{"compound": "La on Si's site with added H near the interface of nitrided SiO2 on the polar faces of 4H-SiC", "system": "2.9 Å into 4H-SiC from interface 1, Si face (0001) of 4H-SiC against nitrided SiO2", "method": "HSE06", "remark": "one site in one model", "net magnetic moment (spin only) in charge state -2 [Bohr magnetons]": 0.00}